DFT results

Zn2SnO4 (P4122), interstitial Si
functional: DD-RSH-CAM
remark: this charge state isn't settled
shortest Si–O bond length, q = +2: 1.61 Å

rhombohedral BTO, Si on the Ti site
functional: DFT-r2SCAN
shortest Si–O bond length, q = 0: 1.66 Å
Si displacement from the ideal lattice site, charge state 0: 0.63 Å